Computed values

According to LAK, H at O's lattice site in an m-HfO2(001) stack between Ti3AlC(001) electrodes (interface #1, 8.7 Å from the electrode's outermost atomic layer, in the monoclinic phase of HfO2, CN = 3 (Hf), 7.5×10¹³/cm²) (remark: one site in one model; unstable Bader basins) has a defect-to-electrode electron transfer (Bader charge analysis) of 0.13 and a net Bader charge of the H atom of -0.66 e.

At the ωB97M-V//ωB97X-D3(BJ) level, the gas-phase dissociation Sc(SiH3)Cl2⁻ → Sc(SiH3)Cl + Cl⁻ (remark: not checked against measurements; unsure, as CCSD(T) disagrees) shows a fragmentation energy at 0 K of 3.52 eV.

At the harmonic transition-state theory on optB88-vdW//rev-vdW-DF2 level, CH2C(CH2)N(a) → CH2CN(a) + CH2(a) at the Si-terminated NiSi2(111) surface (remark: the same calculation in rev-vdW-DF2 missed its lab check on barriers) shows a log10(kf/s⁻¹) at 200 °C of -6.0, a log10(kf/s⁻¹) at 300 °C of -2.6, a log10(kf/s⁻¹) at 400 °C of -0.2 and a log₁₀(k_−1/s⁻¹), reverse step, per site with θ = 1 for each reacting adsorbate, T = 300 °C of 6.0.

According to ωB97M-V//ωB97X-D3(BJ), vapor-phase Rh(NH3) splitting into one rhodium atom and NH3 (remark: not checked against measurements; a ground state's spin is unsure; an atom's spin-orbit lowering may be too small) has a bond dissociation energy (BDE) at 0 K of 1.04 eV.

According to rev-vdW-DF2//r2SCAN+rVV10, the reaction O-H* + HfCl4 → O-HfCl3* + HCl at a full inhibitor layer of (dimethylamino)trimethylsilane (bound by SiMe3(NMe2) + H* → SiC3H9* + C2H7N; 2.7 per nm²), less one molecule per cell, on amorphous WO3 with an OH density of 4.1 nm⁻², as a model of native W oxide (1.46 nm² supercell) (remark: not checked against measurements; from a constrained structure, not a true saddle; one patch of a glass that a learned potential made) has a transition-state energy referenced to the reactants at infinite separation of 0.77 eV, a surface reaction barrier starting from the adsorbed state of 1.71 eV and a ΔETS, inhibited minus uninhibited surface, each at its best site of 1.37 eV.

At the transition-state theory on rev-vdW-DF2//r2SCAN+rVV10 level, the reaction RuO4 → RuO3* + O* at a full inhibitor layer of butanal (bound by butanal → C4H7O* + ½ H2; 5.6 per nm²) on clean TiN(100) (1.78 nm² supercell, gas pressure 10 Pa) (remark: not checked against measurements; a higher saddle may lie on the way; each molecule is taken to wait as the bound ion; from a constrained structure, not a true saddle; its electronic state is in doubt; the adsorbed precursor is ionized, so this holds only at about one per cell; the inhibitors move aside, over an unknown barrier; the top may be a constrained point on the way into the layer; with estimated vibrations) shows an Arrhenius activation energy referenced to the adsorbed state at 250 °C of 0.92 eV and a log10 of the surface reaction rate constant relative to the adsorbed state, k in s⁻¹, T = 250 °C of 3.2.

At the r²SCAN level, an In atom (bonded to 5 O; to 6 O without the defect; 2.59 Å from the defect) at an O vacancy (charge 0; the missing O was bonded to 2 In and 2 Zn; nearest metals In at 1.5 Å, Zn at 1.9 Å, In at 2.6 Å, Zn at 3.0 Å and Zn at 3.0 Å) in amorphous In-Zn oxide (In:Zn = 1:2) (remark: such values missed their lab check, which had only other elements; a learned potential made the glass) shows a nuclear quadrupole interaction constant C_Q(¹¹⁵In) of -263 MHz and an EFG asymmetry parameter η of 0.83.

According to HSE06 ΔSCF on r2SCAN+rVV10 geometries, a Ta atom (in C8H24N4Ta; bonded to 4 N, and to O of the surface) of the adsorbed product of the step Ta(NMe2)5 → Ta(NMe2)4* + NMe2* on clean surface of InGaZnO4 in the amorphous phase (areal coverage of 0.86 per square nanometer) (remark: its lab check passed, but had no case like this; one small patch, and a learned potential made the glass; its calibration, in a metal, may not carry over; the product may have lower forms; less sure for a transition metal in a compound) has a Ta 4f7/2 binding energy (referenced to the vacuum level of the adsorbate-free surface, calibrated to one measured line) of 30.80 eV.

According to PBE0-D3(BJ)//ωB97X-D3(BJ), the gas-phase dissociative ionization e⁻ + WCl5(NEtMe) → WCl4(NEtMe) + Cl⁺ + 2 e⁻ (remark: not checked against measurements) has a thermochemical threshold at 0 K of 15.23 eV.

According to HSE06 (relaxed in HSE06), oxygen interstitial (O_i) in a-In-Ga-Zn-O with In:Ga:Zn = 2:3:1 (site of a peroxide dumbbell at defect charge 0, one O lying 1.97 Å from Ga and 2.33 and 2.58 Å from two In, its partner 2.29 and 2.43 Å from two In) (remark: a learned potential made the glass; not checked against measurements, and a related check on crystals missed; the RPA puts such levels lower in energy; one site in one model) has a (0/2-) level's depth below the conduction band minimum of 1.27 eV.

At the optB88-vdW//rev-vdW-DF2 level, the reaction Ru(CH3)Cp(CO)2(g) + 6 HCOOH(g) → Ru(s) + 14 CO(g) + 10 H2(g) (remark: this method missed its lab check, putting depositions too far uphill) shows a reaction energy (electronic) of 15.10 eV, a reaction free energy ΔG(T = 200 °C, pi = 1 bar for each gas) of 1.23 eV, a reaction free energy ΔG(T = 300 °C, pi = 1 bar for each gas) of -1.11 eV and a reaction free energy ΔG(T = 400 °C, pi = 1 bar for each gas) of -3.45 eV.

According to RPBE on rescaled r2SCAN geometries, cleavage through a sheet of interstitial B in the (111) plane of copper [#225] (1 B per 4 primitive in-plane unit cells (planar density 4.52 × 10¹⁴ cm⁻²), electrically neutral cell, fracture plane between layers initially 2.06 Å apart) (remark: not checked against measurements) has a change in rigid work of separation per B atom relative to the pure crystal of 0.80 eV, an ideal cleavage strength (rigid separation, estimated at the opening where the r2SCAN stress peaks) of 20.4 GPa and a relative change in maximum cleavage stress with respect to the pristine crystal, estimated at the separation where the r²SCAN traction peaks of 17.5 %.